Computed values

- stack of MoSe2, WSe2 and WSe2 (bottom to top) in AbA BcB AbA stacking, sites lettered from the bottom, anions in capitals, strained to a common lattice: rev-vdW-DF2 with spin-orbit coupling (remark: not checked against measurements) share of the conduction band minimum on layer 2 from the bottom 32 %, share of the conduction band minimum on layer 3 from the bottom 15 %